DFT results

formula; space group; theory; enthalpy of formation [eV/atom]
Mg₃Nb₂O₈; R3̄m; HSE06; -2.8